formula & system & functional & remark & result \\
\hline
dried amorphous SiO$_2$ surface exposing strained Si sites (free OH density 1.4 nm⁻²) & reaction SiCl4 → SiCl3* + Cl* (opening one of the surface's Si-O bonds), 1.45 nm² supercell & ωB97M-V//r2SCAN+rVV10 & not checked against measurements; one patch of a glass that a learned potential made; the slab has a lower form & adsorbed-product state energy with respect to the isolated reactants -1.44 eV \\
bare W(110) surface & reaction Hf(NEtMe)4 → C12H31HfN4* + H* (by C-H scission; Hf(NEtMe)4 = tetrakis(ethylmethylamido)hafnium) at a full inhibitor layer of butanethiol (bound by BuSH → C4H9* + S* + ½ H2; 2.7 per nm²), less one molecule per cell,, 1.48 nm² supercell & r2SCAN+rVV10 & - & Bader charge of the reacting W atom at the transition state 0.17 e; Bader charge of the reacting C atom at the transition state 0.49 e; Bader charge of the reacting H atom at the transition state -0.34 e \\
H–Si(100)(2×1) with one Si–H bond per dimer atom & band of the rock of CH3 bonded to Si (mixed with the antisymmetric Si-C stretch of CH3 bonded to Si; the 3rd highest in wavenumber of 3 such; 3 modes per cell) at the reacting site after the step Si-H* + SiMe3(NMe2) → Si-SiMe3* + HNMe2, cell area 1.2 nm² & r2SCAN+rVV10 & the product may have lower forms & contrib. of named motion to band 67 % \\
P + Ga system (two neutral atoms in free space) & head-on impact, CM-frame energies, lowest electronic state obtained & scalar-relativistic PBE0 & not checked against measurements & distance of closest approach at 1 eV 1.708 Å; distance of closest approach at 3 eV 1.600 Å; distance of closest approach at 10 eV 1.414 Å; distance of closest approach at 30 eV 1.184 Å; distance of closest approach at 100 eV 0.908 Å; distance of closest approach at 300 eV 0.694 Å \\